A (11-20)-oriented surface of Cd2 Gd1 (#191) (thickness t = 9.8 Å) was studied in PBEsol, where its work function equals 3.98 eV.
Within SG4, neutral interstitial H (H_i) in Si3 Yb1 (#139) (64-atom supercell, Yb-rich conditions) (remark: doubtful: it includes the strain energy of another functional's geometry) is found to have a formation energy of 0.81 eV.
Within r²SCAN, Co1 Ge1 Ta1 (#215) is found to have a lattice constant a of 5.770 Å, a density of 10.81 g/cm³, a mean distance to the nearest neighbour of 2.472 Å and a mean distance from Co to its 8 nearest neighbours of 2.499 Å.
Within HSE06, a neutral Au vacancy (V_Au) in Ag1 Au2 In1 Sb2 (#115) (24-atom cell, μi = μi(pure element)) (remark: doubtful: it includes the strain energy of another functional's geometry) is found to have a formation energy of 0.54 eV.
Within SCAN+rVV10, ordered Zr0.25Ti0.75N (#47) is found to have a density of states within about 0.4 eV of the Fermi level of 0.402 states/eV per atom.
A (10-10)-oriented surface of Al3 Sc3 Si2 Zn1 (#189) (thickness t = 17.4 Å) was studied in r²SCAN, where its density of states within about 0.2 eV of the Fermi level equals 0.427 states/eV per atom.
A neutral In vacancy (V_In) in In1 Ni3 S2 Sn1 (#166) (28-atom cell, μi = μi(pure element)) was studied in optB88-vdW (remark: doubtful: it includes the strain energy of another functional's geometry), where its formation energy equals 1.30 eV.
An isolated sheet of Ge1 Pd1 Se4 (#10) (thickness of 2 layers) was studied in rVV10, where its cleavage energy equals 0.46 J/m2.
Fe1 Si1 (#221) was studied in rSCAN, where its density of states within about 0.4 eV of the Fermi level equals 0.485 states/eV per atom.
Cd1 Hg2 Se1 Te2 (#8) was studied in PBEsol, where its calculated gap between filled and empty levels equals 0.000 eV.
The (110) surface of CuAuSn (F-43m) (6.4 Å film) was studied in PBEsol, where its work function equals 4.52 eV.
Within HSE06, Ge at the Sc position (Ge_Sc) in rock salt ScSe (1 out of 16) (remark: doubtful: it includes the strain energy of another functional's geometry) is found to have a substitution energy of 3.57 eV.
Within r²SCAN, Ge at the Ni position (Ge_Ni) in L12 Ni3Sn (#221) (1 out of 24) is found to have a substitution energy of 0.84 eV.
The (11-20) surface of VNiGa (P63/mmc) (8.2 Å film) was studied in HSEsol+SOC, where its density of states within about 0.2 eV of the Fermi level equals 0.407 states/eV per atom.
Ir8 Ru3 (#12) was studied in MACE-MPA-0 (machine-learned potential), where its volume equals 14.3 Å³/atom.
Ba at the La position (Ba_La) in B2 La1 O6 Sc1 (#148) (1 out of 4) was studied in PBEsol, where its net spin moment of the cell equals 0.998 μB and its largest spin moment on one atom equals 0.060 μB.
Within optB88-vdW, Sn at the Ta position (Sn_Ta) in L12 TaCo3 (#221) (1 out of 8) is found to have a density of states within about 0.4 eV of the Fermi level of 1.064 states/eV per atom.
A (10-10)-oriented surface of Al3 Ca3 Ni1 Si2 (#189) (thickness t = 5.9 Å) was studied in PBEsol+DMFT, where its largest lasting moment of a d shell in the paramagnet equals 0.071 μB, its largest instantaneous moment of a d shell equals 0.963 μB and its mass enhancement of the quasiparticles equals 1.029.
The (11-20) surface of YScPd4Sn2 (R-3m) (6.9 Å film) was studied in HSE06, where its work function equals 3.79 eV.
Within r²SCAN, a neutral Co vacancy (V_Co) (site 1 of 3) in Co5 Fe11 (#123) (32-atom supercell, Fe-rich conditions) is found to have a formation energy of 1.96 eV.
A (11-20)-oriented surface of As1 Ba1 Ge1 (#187) (thickness t = 4.6 Å) was studied in optB88-vdW, where its density of states within about 0.2 eV of the Fermi level equals 0.463 states/eV per atom.
ordered Hf0.5Ti0.5In0.5Al0.5 (#139) was studied in r²SCAN, where its bulk modulus equals 111 GPa.
Within r2SCAN+SOC, a (100)-oriented surface of Bi2 F2 O1 Sr2 Ti2 (#139) (thickness t = 8.1 Å) is found to have a work function of 2.36 eV.
Within HSE06, ordered In0.6Ga0.4P0.8Sb0.2 (#8) is found to have a calculated band gap of 1.07 eV.
Within OFR2, Al8 Ca1 Cu4 (#12) is found to have a density of states within about 0.4 eV of the Fermi level of 0.237 states/eV per atom.
Within r²SCAN, Ta substituting for V in L10 VIr (P4/mmm) (1 in 16) is found to have a lattice constant a of 2.747 Å, a lattice constant c of 3.656 Å, a mean distance from the doped site to its 12 nearest neighbours of 2.758 Å and a change in volume per atom of 1.146 %.
Within HSE06, Ir at the Sn position (Ir_Sn) in O4 Sn1 Sr2 (#138) (1 out of 4) is found to have a substitution energy of 3.14 eV.
Within LDA, Fe4TiSi3 (P4/mmm) is found to have a calculated gap between filled and empty levels of 0.000 eV.
Within r²SCAN, a (100)-oriented surface of Ba2 Mn1 O4 (#139) (thickness t = 9.8 Å) (remark: not the ground state) is found to have a surface energy of 1.05 J/m2.
The (010) surface of InGaB2As4 (P1) (7.4 Å film) was studied in HSE06, where its mean distance to the nearest neighbour equals 2.180 Å, its distance between the film's outermost nuclei equals 6.269 Å and its shortest distance between two atoms equals 2.010 Å.
A (001)-oriented surface of Au1 Pd2 (#15) (thickness t = 11.6 Å) was studied in r²SCAN, where its surface energy equals 1.24 J/m2.
Within HISS, Al at the Zn position (Al_Zn) in O1 Ti3 Zn2 (#213) (1 out of 8) is found to have a density of states within about 0.4 eV of the Fermi level of 0.562 states/eV per atom.